[ωB97M-V/SMD//B3LYP-D4] the aqueous cleavage of the In-O bond of In(OH)2(H2O)-OGa(OH)2(H2O) (a cluster model of an oxide of In, Ga, Zn or Sn, such as IGZO or ITO) by F⁻, 3 further explicit waters, etchant at 1 mol/L, a path on which the metal first binds the new group (remark: this method missed its lab check; includes the metal's uptake of water; the metal may hold too few waters; forms with a further bridge, which can be much lower, were left out): Gibbs energy change ΔG for forming the prereaction complex from the separated reactants at 25 °C = -33.6 kJ/mol, ΔG_TS1 relative to the sum of the isolated reactants (In–F bond making, T = 25 °C) = -8.4 kJ/mol, relative Gibbs energy of the post-reaction complex (25 °C, separated reactants as zero) = -27.7 kJ/mol
[LC-ωPBE-D3(BJ)/SMD//B3LYP-D4] the aqueous cleavage of the Si-Br bond of Si(SiH3)3-Br (a cluster model of silicon after a halogen's etch) by water, 2 further explicit waters, in pure water, associative path (remark: this method missed its lab check): Gibbs energy change ΔG for forming the prereaction complex from the separated reactants at 25 °C = 23.0 kJ/mol, G(adduct intermediate) − G(separated reactants) at 25 °C = 15.0 kJ/mol, Gibbs free energy of TS2 (Si–Br bond cleavage with H transfer) relative to the separated reactants at 25 °C = 19.6 kJ/mol, relative Gibbs energy of the post-reaction complex (25 °C, separated reactants as zero) = 16.8 kJ/mol